Simulation summary

[ωB97M-V//r2SCAN+rVV10] aniline adsorbed on Si(111), with one Cl on each top Si atom, coverage 0.87 per nm², intact (remark: not checked against measurements): ΔE_ads (negative means binding) = -0.44 eV
[ωB97M-V//r2SCAN+rVV10] SF₆ on chlorinated m-HfO₂(1̄11) with 2.3 on-top and 6.9 bridge-bonded Cl per nm², molecularly adsorbed at 0.76 per nm² (remark: not checked against measurements): ΔE_ads (negative means binding) = -0.27 eV
[r2SCAN+rVV10] H₂S on clean Ir(111), molecularly adsorbed at 0.98 per nm² (remark: this method missed its lab check; at best metastable, as a reacted form is lower in r2SCAN+rVV10): ΔE_ads (negative means binding) = -1.22 eV
[r2SCAN+rVV10] SiMe3Cl adsorbed on hydroxylated bixbyite In2O3(111), with 3.4 bridging OH per nm², coverage 0.56 per nm², intact (remark: not checked against measurements; at best metastable, as a reacted form is lower in r2SCAN+rVV10): ΔE_ads (negative means binding) = -0.68 eV